DFT results

Crystal	Symmetry	System	Theory	Remark	Result
GeInSbTe4	-	two-dimensional (2D) nanosheet	GGA-PBEsol	doubtful: it includes the strain energy of another functional's geometry	formation energy -0.1 eV/atom
AlFeLa2O6	Fm-3m	-	GGA-PBEsol	doubtful	volume 11 Å³/atom
Zr3GeO8	I-42m	+2.4% isotropic strain within the (001) plane	GGA-PBEsol	-	calculated smallest direct gap 3.878 eV
RuPd2Co3Si3	Amm2	-	GGA-PBEsol	-	magnetic moment 0.3 μB/atom